Simulation summary

## amorphous form of InGaZnO₄, Ga atom (bonded to 4 O; 3.46 Å from the defect) at interstitial H (charge -1; as H on metal; nearest metals Zn at 1.7 Å, Zn at 1.7 Å, Ga at 2.8 Å, Zn at 3.4 Å and Ga at 3.5 Å)
HSE06 on r2SCAN geometries results
remark: such values missed their lab check; a learned potential made the glass; usually not the lowest form at this charge; includes a lasting rearrangement of the glass
nuclear quadrupole coupling constant C_Q of ⁷¹Ga: -18.1 MHz